DFT results

nitrogen on the oxygen site near the interface of a-SiO2 on a-InGaZnO4, at a depth of 1.3 Å in amorphous InGaZnO4 from interface 1 | TASK (remark: one site in one model; a metastable level in HSE06; includes a wider rearrangement of the stack; an unsure charge correction; its depth differs with its charge; the same calculation in HSE06 missed its lab check) | transition level above valence band of amorphous InGaZnO4 (+7/+6): 1.17 eV | transition level above valence band of amorphous InGaZnO4 (+4/+3): 1.01 eV | transition level above valence band of amorphous InGaZnO4 (+2/+1): 1.13 eV